Ca2LaMn2O7 in Cmcm by DFT (r2SCAN) -> magnetization M 0.00 μB per atom
tellurohauchecornite (BiNi$_9$TeS$_8$) by DFT (r2SCAN) -> magnetization M 0.00 μB per atom
NiPtIrO$_6$ in P$\bar{3}$1c by DFT (r2SCAN) -> magnetization M 0.11 μB per atom
Sr$_2$CoOsO$_6$ in P$\bar{1}$ by r2SCAN+U -> magnetization M 0.00 μB per atom